DFT results

Ga solute atom at the Σ3 (112) symmetric tilt grain boundary about [11̄0] in fcc Cu, in the boundary plane on an Cu site, 1 solute per 0.63 nm²
functional: r2SCAN meta-GGA
remark: this method missed its lab check
dopant or impurity segregation energy, bulk Cu substitutional site as zero (negative if trapped): -0.03 eV